Simulation summary

[r2SCAN+rVV10] clean (110) facet of W, reaction Hf(OiPr)4 → Hf(OiPr)3* + OiPr* (Hf(OiPr)4 = tetraisopropoxohafnium) at a full inhibitor layer of (dimethylamino)trimethylsilane (bound by SiMe3(NMe2) → SiC5H14N* + ½ H2; 2.0 per nm²), in-plane cell area 1.48 nm² (remark: the inhibitors move aside, over an unknown barrier): transition-state Bader charge of the reacting W atom = 0.31 e, transition-state Bader charge of the reacting Hf atom = 2.57 e, transition-state Bader charge of the reacting O atom = -1.21 e